First-principles data

With PBEsol ΔSCF on r2SCAN+rVV10 geometries, we obtain for an F atom (bonded to Mo; F-Mo 1.81 Å; one of 2 alike) of intact adsorbed MoF6 on clean m-HfO2(001) (coverage 0.95 per nm²) (remark: its lab check passed, but had no case like this; the surface is metastable, as it has a lower form; partly dissociated, with a bond stretched by over 18%; at best metastable, as a reacted form is lower; a bond of the surface opens; less sure, as electrons probably drifted into a level that the hole pulls down) a F 1s core-level binding energy (CLBE, from the surface's pre-adsorption vacuum level, aligned to one measured peak) of 691.24 eV. With r2SCAN ΔSCF on r2SCAN+rVV10 geometries, we obtain for a surface F atom (bonded to Ti of the adsorbate; 0.4 Å above the adsorbate-free surface's top heavy atom) beside reacted Ti(NMe2)4 (split into C6H18FN3Ti (with F from the slab, with no bond to the surface) and C2H6N (on Si)) on dimerized Si(100) (2×1) with a monolayer of F, one on each dimer atom (coverage 0.85 per nm²) (remark: its lab check passed, but had no case like this; other products may be lower) a F 1s core-level binding energy (CLBE, from the surface's pre-adsorption vacuum level, aligned to one measured peak) of 690.01 eV.